{"formula": "CaH2", "sg": "Fm-3m, no. 225", "case": "(001)-plane biaxial strain: -1%", "xc": "r2SCAN0", "computed band gap [eV]": 1.93}
{"formula": "W3VS8", "sg": "P-6m2, no. 187", "case": "in the W3VSe8 lattice", "xc": "HSE06", "computed band gap [eV]": 0.00}
{"formula": "HfZr2S3Se3", "sg": "Cm, no. 8", "xc": "HSE06+D3(BJ)", "computed band gap [eV]": 1.34}
{"formula": "CH7Ga3O", "sg": "P-1", "xc": "HSE06+D3(BJ)", "computed band gap [eV]": 3.70}
{"formula": "C4H6S4", "sg": "P21/c, no. 14", "xc": "r2SCAN+rVV10", "computed band gap [eV]": 1.05}
{"formula": "CsNbS2", "sg": "P-6m2", "xc": "WC", "remark": "doubtful: the gap is so narrow that the bands may be crossed or inverted", "computed band gap [eV]": 0.13}
{"formula": "MgPd3Cu2", "sg": "P-3m1, no. 164", "xc": "r2SCAN-L", "computed band gap [eV]": 0.00}
{"formula": "Cs3Ag2I", "sg": "P4/mmm", "case": "+1.5% uniaxial strain along [100]", "xc": "N12-SX", "computed band gap [eV]": 0.42}
{"formula": "In2O3", "sg": "Cmc21", "xc": "HSEsol", "computed band gap [eV]": 2.63, "observed": "In2O3 (Ia-3): band gap = 2.8 eV (indirect)"}
{"formula": "Ag2InBS4", "sg": "I-4, no. 82", "xc": "optPBE-vdW", "computed band gap [eV]": 0.92}
{"formula": "α-As2Te3", "case": "[001] axis strained uniaxially by +3%", "xc": "rev-vdW-DF2", "computed band gap [eV]": 0.23, "observed": "unstrained As2Te3 (C2/m): band gap = 1.0 eV (298 K)"}
{"formula": "WMoO6", "case": "ultrathin sheet, biaxial in-plane strain ε = +1.6%", "xc": "HSE12s", "computed band gap [eV]": 3.20}
{"formula": "SrCaMn8As4", "sg": "P2/m, no. 10", "xc": "HSE12", "computed band gap [eV]": 0.00}
{"formula": "CuGaOSe", "sg": "P3m1, no. 156", "xc": "HSE03", "computed band gap [eV]": 0.70}
{"formula": "Cu2TiTe3", "sg": "P21/m, no. 11", "xc": "HSE12s", "computed band gap [eV]": 0.44}
{"formula": "Mo2InGaO8", "sg": "Imm2, no. 44", "xc": "MN15-L", "computed band gap [eV]": 0.00}
{"formula": "Hg5S4Te", "sg": "I-4", "xc": "HSE06", "computed band gap [eV]": 0.23}
{"formula": "TiVNi2Si4", "sg": "P4/mmm", "case": "P4/mmm order with 67% unlike pairs", "xc": "PBEsol", "computed band gap [eV]": 0.00}
{"formula": "In6NSb5", "sg": "Pmm2", "xc": "r²SCAN", "computed band gap [eV]": 0.00}
{"formula": "Cd3ZnS4", "sg": "R-3m, no. 166", "case": "under 12 GPa", "xc": "HSE06", "computed band gap [eV]": 1.08}
{"formula": "GaAl4N5", "sg": "I-4, no. 82", "case": "[110] axis strained uniaxially by +1%", "xc": "evGW0@r2SCAN", "computed band gap [eV]": 4.79}
{"formula": "TaNb2Mo8", "sg": "C2/m", "case": "-1% biaxial strain in the (001) plane", "xc": "HSE06", "computed band gap [eV]": 0.00}
{"formula": "CuMoO4", "sg": "Cmcm, no. 63", "xc": "optB88-vdW", "computed band gap [eV]": 0.18}
{"formula": "MgVO3", "sg": "Cmcm", "xc": "DSH", "computed band gap [eV]": 7.05}
{"formula": "SrCaY4O8", "sg": "Amm2, no. 38", "case": "+2.4% biaxial strain parallel to (001), zero out-of-plane strain", "xc": "HSE06", "computed band gap [eV]": 4.74}
{"formula": "ScTe", "sg": "P63/mmc, no. 194", "case": "(10-10)-plane biaxial strain: +0.75%", "xc": "HSE06", "computed band gap [eV]": 0.00}
{"formula": "Ag3CuTl4Te8", "sg": "P-4, no. 81", "xc": "B1WC", "remark": "doubtful: the run may have ended in a false, metastable or unconverged electronic or spin state", "computed band gap [eV]": 0.42}
{"formula": "Ag2Cr3NbS8", "sg": "R-3m, no. 166", "case": "spin-parallel state", "xc": "PBEsol+SOC", "computed band gap [eV]": 0.00}
{"formula": "Pt7Ni", "sg": "Fm-3m", "case": "spins ferromagnetic", "xc": "PBEsol", "computed band gap [eV]": 0.00}
{"formula": "In3AuAl2Sb6", "sg": "Pmm2, no. 25", "xc": "TASK", "computed band gap [eV]": 0.00}
{"formula": "Sn4Ge4SeSTe6", "sg": "P-1, no. 2", "xc": "HSE12s", "computed band gap [eV]": 0.36}
{"formula": "Lu2ScNbO7", "sg": "Cm, no. 8", "xc": "SCAN", "computed band gap [eV]": 4.48}